First-principles data

Cs2Nd2Se3S in #166 by r²SCAN+rVV10 → mass density 5.12 g/cm³, energy relative to competing phases 10 meV per atom
Cs4Ga3BTe8 in #9 by r²SCAN+rVV10 → mass density 4.93 g/cm³, energy relative to competing phases 55 meV per atom, E_coh 3.17 eV per atom
CsGaO2 in #122 by r²SCAN+rVV10 → mass density 5.57 g/cm³, energy relative to competing phases -119 meV per atom, E_coh 4.43 eV per atom
Rh2In3Sb in #224 by DFT (r2SCAN) → mass density 8.83 g/cm³, energy relative to competing phases 17 meV per atom, E_coh 3.88 eV per atom, DOS(EF) 0.35 per eV per atom
Ca3WO6 in R-3 by DFT (r2SCAN) → mass density 4.80 g/cm³, energy relative to competing phases -59 meV per atom, E_coh 6.19 eV per atom
HfV5O14 in #29 by r²SCAN+U → mass density 3.36 g/cm³, energy relative to competing phases 7 meV per atom
low-temperature monoclinic barium bismuthate in #14 by DFT (r2SCAN) → mass density 7.90 g/cm³, energy relative to competing phases -21 meV per atom, E_coh 4.56 eV per atom; vs experiment: BaBiO3 (orthorhombic): density = 7.88 g/cm³
Ti9In4C6 in P63/mmc by DFT (r2SCAN) → mass density 6.02 g/cm³, energy relative to competing phases 10 meV per atom, E_coh 5.96 eV per atom, DOS(EF) 0.32 per eV per atom
LiGd2SiB3O10 in #7 by DFT (r2SCAN) → mass density 5.50 g/cm³, energy relative to competing phases 2 meV per atom, E_coh 6.66 eV per atom
orthorhombic YPdAl by DFT (r2SCAN) → mass density 6.21 g/cm³, energy relative to competing phases -48 meV per atom, E_coh 4.85 eV per atom, DOS(EF) 0.44 per eV per atom
SrPt4P6 in #12 by DFT (r2SCAN) → mass density 8.97 g/cm³, energy relative to competing phases 31 meV per atom, E_coh 4.97 eV per atom
CdIn6SnP8 in F-43m by r²SCAN+rVV10 → mass density 4.76 g/cm³, energy relative to competing phases 24 meV per atom, E_coh 3.35 eV per atom
ScHfC in #62 by DFT (r2SCAN) → mass density 7.76 g/cm³, energy relative to competing phases 141 meV per atom, E_coh 6.59 eV per atom, DOS(EF) 0.41 per eV per atom
LiAl(PO4)F in P-1 by DFT (r2SCAN) → mass density 3.11 g/cm³, E_coh 5.57 eV per atom; vs experiment: density = 3.11 g/cm³ (amblygonite, measured specific gravity, natural mineral)
Ca2AgTaO6 in #11 by DFT (r2SCAN) → mass density 5.99 g/cm³, energy relative to competing phases 62 meV per atom, E_coh 5.68 eV per atom
RuSn4Te2 in #164 by DFT (r2SCAN) → mass density 6.84 g/cm³, energy relative to competing phases 155 meV per atom, E_coh 3.48 eV per atom, DOS(EF) 0.60 per eV per atom